Q: What does r2SCAN on HSE06 geometries give for a N–vacancy defect pair (N_O–V_Al) in alpha-aluminum oxide (R-3c) (q = -1, S = 1/2, approximately C1 symmetry)?
A: The integrated spin density summed over all Al sites is 0.01 electrons, the integrated spin density summed over all N sites is 0.82 electrons and the integrated spin density summed over all O sites is 0.17 electrons.

Task: estimate the PBE0-D3(BJ)/SMD//B3LYP-D4 with 12 explicit outer waters result for the aqueous equilibrium [Hf(OH)4(H2O)2] + H3PO4 ⇌ [Hf(HPO4)(OH)2(H2O)3] + H2O (ligand, in any protonation state: phosphate) (remark: not checked against measurements, and ωB97M-V/SMD's mean absolute error on binding constants is 1.8 log units).
Answer: base-10 logarithm of the equilibrium constant at 25 °C 6.8